Simulation summary

orthorhombic Pd1 Rh4 (0 0 1) (Immm), film thickness 20.2 Å by vdW-DF3-opt1 => workfunction 5.05 eV
CrB-type manganese monoboride (0 0 1), film thickness 17.6 Å by DFT-HSE06 => workfunction 4.39 eV
UAu2Al2 (Cmme), (110) surface, 4.3 Å film by PBEsol+SOC (remark: not the ground state) => workfunction 4.23 eV
tetragonal Ca4 La1 Se5 (1 1 0) (I4/mmm), film thickness 8.9 Å by DFT-HSE06 => workfunction 2.27 eV
HfWSi2C4 (P3m1), (11-20) surface, 8.0 Å film by DFT-PBEsol => workfunction 4.02 eV
tetragonal As2 Au1 Pd1 Sr1 (1 0 0) (P4/nmm), film thickness 4.5 Å by r2SCAN+rVV10 (remark: doubtful) => workfunction 3.97 eV
C1 Ge3, (11$\bar{2}$0) surface slab, thickness ≈ 7 Å, indexed as {110} in the underlying cubic cell, Sn substituted for the outermost Ge by HSE12 => workfunction 4.32 eV
hexagonal Ir1 Mg4 Pt1 Si2 (11$\bar{2}$0) (P$\bar{6}$m2), film thickness 4.2 Å by DFT-r2SCAN => workfunction 4.00 eV
TiMo4 (R-3m), (0001) surface, 9.1 Å film by DFT-HSE06 => workfunction 3.96 eV
tetragonal ordered Hf$_{0.8}$Ti$_{0.2}$N (0 0 1) (I4/m), film thickness 6.7 Å by DFT-PBEsol => workfunction 2.35 eV
hexagonal Co1 Fe2 (11$\bar{2}$0) (P$\bar{6}$m2), film thickness 6.1 Å by DFT-PBEsol (remark: doubtful) => workfunction 4.30 eV
LaCu2P2 (I4/mmm), (100) surface, 3.9 Å film by DFT-r2SCAN (remark: doubtful) => workfunction 3.71 eV